Computed values

tetragonal Hg2SSe (P-4m2, no. 115), neutral mercury on the sulfur site, relative to the pure elements, supercell of 32 atoms / PBEsol / formation energy: 1.79 eV
LaYAl2O6 (R32), neutral Al-on-La antisite, 40-atom cell, from the pure elements / PBEsol / formation energy: 4.58 eV
triclinic Hf2N8Si3Zr (P1, no. 1), neutral silicon on the hafnium site (site 1 of 2), relative to the pure elements, supercell of 28 atoms / r2SCAN (remark: doubtful: it includes the strain energy of another functional's geometry) / formation energy: 2.56 eV
tetragonal GePbSi14 (P-42m, no. 111), neutral interstitial silicon, relative to the pure elements, supercell of 32 atoms / r2SCAN (remark: doubtful: it includes the strain energy of another functional's geometry) / formation energy: 3.21 eV
Mg2ZnO3 (P-3m1), neutral O vacancy (next to 3 Mg and 3 Zn), 24-atom cell, from the pure elements / PBEsol / formation energy: 5.32 eV
periclase (magnesium oxide), neutral magnesium vacancy, 32-atom host supercell, O-rich regime / SevenNet-l3i5 (machine-learned potential) / formation energy: 2.60 eV
ScInAl2N4 (I-4), neutral N vacancy, 32-atom cell, from the pure elements / PBEsol / formation energy: 3.68 eV
rock-salt hafnium nitride, neutral nitrogen vacancy, 32-atom host supercell, Hf-rich regime / SevenNet-0 (machine-learned potential) / formation energy: -0.71 eV
HfZr3O8 (I-42m), neutral Hf-on-Zr antisite (site 2 of 2), 24-atom cell, from the pure elements / SevenNet-l3i5 (machine-learned potential) / formation energy: -0.57 eV
TiPtSi (Pnma), neutral Si vacancy, 24-atom cell, from the pure elements / r2SCAN+SOC (remark: doubtful: it includes the strain energy of another functional's geometry) / formation energy: 2.82 eV
rhombohedral AlGa2InO6 (R3, no. 146), neutral indium vacancy, relative to the pure elements, supercell of 40 atoms / PET-OMat-S+D3(BJ) (machine-learned potential) / formation energy: 7.95 eV
orthorhombic MoSi6W2 (Fmmm, no. 69), neutral tungsten vacancy, relative to the pure elements, supercell of 27 atoms / SevenNet-l3i5 (machine-learned potential) / formation energy: 2.82 eV